Simulation summary

the Ti-Ta-W compound TiTaW₆ [Pmmm] was studied in DFT (PBEsol), where its volume equals 15.8 Å^3/atom.
Within DFT (PBE), ordered KTa₀.₅Nb₀.₅O₃ [R3m] is found to have a heat of formation of -2.58 eV per atom.
Within PET-OMat-S (machine-learned potential), ordered Ta₀.₅Nb₀.₅N [P-6m2] is found to have a heat of formation of -1.17 eV per atom.
Within RPBE, HfZr3Ti2N6 [Cm] (+1% biaxial strain in the (001) plane) is found to have a density of electronic states g(E) within roughly 0.4 eV on either side of the Fermi level of 0.381 states/eV per atom.
the niobium tungsten oxide NbWO₄ [Pmn2₁] was studied in DFT (PBE), where its density of electronic states g(E) within roughly 0.4 eV on either side of the Fermi level equals 0.431 states/eV per atom.
Within MS2, the cobalt nickel silicide CoNiSi₄ [P4/mmm] ((001) plane strained biaxially by -3.6%) is found to have a calculated band gap of 0.00 eV.
Within MACE-MPA-0 (machine-learned potential), ordered CdS₀.₆Se₀.₂Te₀.₂ [Imm2] is found to have a shear modulus (VRH average) of 13.73 GPa and a VRH Young's modulus of 37.35 GPa.
Within DFT (PBEsol), TiV2NbO8 [Cmm2] is found to have a unit-cell parameter a of 6.512 angstrom, a lattice constant b of 6.563 angstrom, a lattice parameter c of 5.860 angstrom, a mass per unit volume of 4.915 g/cm^3 and a mean nearest-neighbour (NN) spacing of 1.910 angstrom.
InNO₄ [P3₂21] was studied in DFT (PBE), where its average electron effective mass equals 0.33 mₑ.
the magnesium manganese zinc oxide Mg₃MnZn₂O₆ [P3m1] (P3m1-type order, 25% pairs of dissimilar atoms) was studied in DFT (PBEsol) (remark: not the ground state), where its magnetization M equals 0.41 Bohr magnetons per atom.
Sb₂WO₆ [Aea2] was studied in DFT (PBEsol), where its m_h* (harmonic average over directions) equals 1.883 mₑ.
Within DFT (LDA), Cu3Au-type Ni₃Mn is found to have a magnetization M of 1.11 Bohr magnetons per atom. Experiment gives it a saturation moment per atom of 1.02 μB (atomically ordered).
Within DFT (PBE), RuIr [P-6m2] (-3.6% biaxial strain in the (0001) plane) is found to have a unit-cell parameter a of 2.637 angstrom, a lattice parameter c of 4.461 angstrom, a mass per unit volume of 18.12 g/cm^3, a mean nearest-neighbour (NN) spacing of 2.637 angstrom, a shortest Ru nearest-neighbour distance of 2.637 angstrom and a distance from Ru to its farthest first-shell neighbor of 2.701 angstrom.
Within DFT (PBEsol), ordered Mg₂Ge₀.₅Si₀.₅O₄ [P3m1] (-1.6% uniaxial strain parallel to [0001]) is found to have a unit-cell parameter a of 5.994 angstrom, a lattice parameter c of 4.793 angstrom, a mass per unit volume of 3.629 g/cm^3, a mean nearest-neighbour (NN) spacing of 1.803 angstrom, a shortest Ge nearest-neighbour distance of 1.721 angstrom and a distance from Ge to its farthest first-shell neighbor of 1.787 angstrom.
the Au-Ag-In compound AuAg₃In₂ [P-6m2] was studied in DFT (r2SCAN) (remark: doubtful: it includes the strain energy of another functional's geometry), where its heat of formation equals -0.08 eV per atom.
the lead zirconium tantalum oxide Pb₂ZrTaO₆ [P4/mmm] was studied in SevenNet-0 (machine-learned potential), where its lowest ω_opt(Γ) (< 0 if imaginary) equals -109.5 cm⁻¹.